DFT results

Crystal & Symmetry & System & Functional & Remark & Result \\
\hline
cristobalite-like germanium diselenide & I$\bar{4}$2d & Cl-on-Se substitution (ClSe) & DD-RSH-CAM & - & distance from the Cl atom to its nearest neighbour, Ge (charge +1) 2.39 Å; displacement of the Cl atom from the lattice site (charge +1) 0.35 Å; distance from the Cl atom to its nearest neighbour, Ge (charge 0) 2.18 Å; displacement of the Cl atom from the lattice site (charge 0) 0.55 Å; distance from the Cl atom to its nearest neighbour, Ge (charge -1) 2.15 Å; displacement of the Cl atom from the lattice site (charge -1) 0.95 Å \\
alpha-GeSe & Pnma & interstitial Cl & DD-RSH-CAM & the guest may have taken a host atom's site; this charge state isn't settled & distance from the Cl atom to its nearest neighbour, Ge (charge +3) 2.46 Å; distance from the Cl atom to its nearest neighbour, Ge (charge +1) 2.44 Å; distance from the Cl atom to its nearest neighbour, Ge (charge 0) 2.40 Å \\